[r2SCAN+rVV10] CsNd2CuS4 (space group Cmcm): effective hole mass parallel to a = 1.2 m_0, effective hole mass along the crystallographic c axis = 4.2 m_0, b-axis hole mass m_h,b = 11 m_0
[r2SCAN+rVV10] C13H14Br2Ti (space group C2/c): effective hole mass along the crystallographic c axis = 2.4 m_0, b-axis hole mass m_h,b = 3.7 m_0, m_h* normal to the bc plane = 48 m_0